First-principles data

zinc-blende CdTe (F-43m, No. 216), point defect Re_Cd / r2SCAN+rVV10 / Bader charge of the Re atom (defect charge +1) 0.40 e